WPd4, (001) film, about 8 Å thick, with Pt for the outermost Pd by r2SCAN -> density of states within about 0.2 eV of the Fermi level 0.833 states/eV per atom